DFT results

LDA gives Sb-site Mo in Sc2SbSe in Pnma (1 in 8) (remark: doubtful: it includes the strain energy of another functional's geometry) a substitution energy E_sub of 4.6 eV.